Computed values

* uncovered (110) face of tungsten, surface W atom (bonded to 10 W, and to O and 2 N of the adsorbate; 0.1 Å above the adsorbate-free surface's top heavy atom) beside intact adsorbed N2O, θ = 0.88 nm⁻²: PBEsol ΔSCF on r2SCAN+rVV10 geometries (remark: its lab check passed, but had no case like this; at best metastable, as a reacted form is lower) W 4f7/2 core-level binding energy relative to EF (calibrated against one experimental peak) 31.68 eV, W 4f7/2 binding energy shift relative to the substrate peak 0.29 eV